Calculated properties

With HSE06+D3(BJ), we obtain for an interstitial H defect in the near-interface region of an amorphous HfO2/monolayer MoS2 stack (5.4 Å into the amorphous HfO2 from interface 2, bonded to 1 O at charge +1, bonded to 3 Hf at charge -1) (remark: one site in one model; one charge is only metastable; this method missed its lab check) a transition level above valence band of monolayer MoS2 (+1/-1) of 3.07 eV, a transition level below conduction band of monolayer MoS2 (+1/-1) of -0.95 eV, a transition level above valence band of amorphous HfO2 (+1/-1) of 3.94 eV and a transition level below conduction band of amorphous HfO2 (+1/-1) of 1.61 eV.